DFT results

GGA-PBEsol gives the band of the torsion of OH bonded to Si (one mode per cell) at the reacting site before the step O-H* + Si(nPr)(OMe)3 → O-Si(OMe)3* + C3H8 on amorphous SiO2 surface with 4.1 OH groups per nm² (lateral cell size 1.5 nm²) (remark: not checked against measurements; one small patch, and a learned potential made the glass; less sure, as it couples to atoms that were held) an IR intensity per cell with the field normal to the surface of 9.4 km/mol.

r2SCAN+rVV10 predicts that the band of the bend of GeH bonded to three Si (2 modes per cell) at the reacting site after the step H2O(g) → OH* + H* (at the two atoms of one dimer (bare Si and bare Ge)) on Si(001)-(2×1) slab with the remaining surface sites passivated by hydrogen (lateral cell size 2.4 nm²) (remark: not checked against measurements; the product may have lower forms) has an IR intensity per cell with the field normal to the surface of 0.7 km/mol.